Calculated properties

DFT-r2SCAN gives a Ga atom (neighbours O at 1.83, 1.84, 1.92 and 1.96 Å; nearest metal Zn at 3.12 Å; 1.78 Å from the defect) at an O vacancy (charge +2; the missing O was bonded to 2 Ga and 1 Zn; nearest metals Ga at 1.8 Å, Ga at 2.0 Å, Zn at 2.3 Å, Zn at 3.0 Å and Zn at 3.7 Å) in amorphous InGaZnO4 of low density (5.24 g/cm³) (remark: such values missed their lab check; a learned potential made the glass; includes a lasting rearrangement of the glass; the sign means little, as η is near 1) a C_Q (e²qQ/h) of ⁷¹Ga of 16.5 MHz and a quadrupolar asymmetry parameter η<sub>Q</sub> of 0.98.